Compound & Space group & Functional & Result \\
\hline
PbLu2S4 & Pnma & r2SCAN meta-GGA & electron mass parallel to the b-axis 0.70 m₀; me* along a 0.75 m₀; me*[001] 1.5 m₀ \\
LiCu2PSe4 & I-42m & r2SCAN meta-GGA & electron mass m* in the basal (ab) plane 0.85 m₀; me*[001] 9.9 m₀ \\
Ba3In2Sb4 & Pnnm & r²SCAN+rVV10 & me*[001] 0.098 m₀; me* along a 0.14 m₀; electron mass parallel to the b-axis 0.18 m₀ \\
Ac3Al5SnO14 & P321 & r2SCAN meta-GGA & electron mass m* in the basal (ab) plane 0.42 m₀; me*[001] 0.39 m₀ \\